Formula	Space group	System	Theory	Average volume per atom [Å3/atom]
orthorhombic WTaC2	#44	-	PBE	11
rhombohedral AlBiO3	#161	at 2.5 GPa	PET-MAD-S 1.6 (machine-learned potential)	11